crystal	space group	theory	electron effective mass [m_e]
HgCd₂Cl₆	C2/m	r2SCAN+rVV10	0.48